Q: What does HSE06-D3(BJ)//r2SCAN+rVV10 give for the etch step (*O)3SiF + HF(g) → (*O)2SiF2 + *OH (HF breaking the Si-O back bond, with a neighbouring group of the surface as the proton's relay) on α-quartz SiO₂(10-10) with 7.6 vicinal silanols per nm² (1.31 nm² surface cell)?
A: The calculated HOMO–LUMO gap of the thin slab before the step, including surface states is 7.42 eV, the vacuum-aligned HOMO level of the starting slab is -9.28 eV, the slab LUMO energy vs. vacuum before the reaction step is -1.86 eV, the calculated Eg of the thin slab at the TS, surface states included is 7.29 eV and the calculated gap between the highest occupied and lowest unoccupied levels of the thin slab with adsorbed products, including surface states is 7.23 eV.

Task: estimate the HSE06-D3(BJ)//r2SCAN+rVV10 result for the etch step (*Ge)GeF3 + H2O(g) → *GeH + GeF3(OH)(g) (H2O breaking the last Ge-Ge back bond; once the site has reacted with 2 HF) on Ge(110), with one H on each top Ge atom (1.36 nm² cell) (remark: its k-points omit Γ, so the gap may be too wide).
Answer: calculated HOMO–LUMO gap of the thin slab before the step, including surface states 2.14 eV, vacuum-aligned HOMO level of the starting slab -5.64 eV and slab LUMO energy vs. vacuum before the reaction step -3.50 eV